| formula | symmetry | case | functional | E<sub>f</sub> [eV/atom] |
|---|---|---|---|---|
| Ti<sub>8</sub>Mo<sub>8</sub>C<sub>16</sub>H | P-6m2 | non-spin-polarized | r²SCAN | -0.57 |
| TaFeO<sub>4</sub> | P-42<sub>1</sub>m | - | r²SCAN | -2.50 |
| GaNiY | Pnma | - | r²SCAN | -0.66 |
| Be<sub>13</sub>Ba | P-3 | - | r²SCAN | 0.04 |
| Cr9Si2O15(CH3)2(BO3) | P3 | - | r2SCAN+U+rVV10 | -1.97 |
| SrCu2O4 | I41/a | - | r2SCAN+U | -1.44 |
| AlLaLi<sub>2</sub>O<sub>4</sub> | P3<sub>1</sub>21 | - | HSE06 | -2.85 |
| TaNbSn | P4/nmm | - | r²SCAN | -0.04 |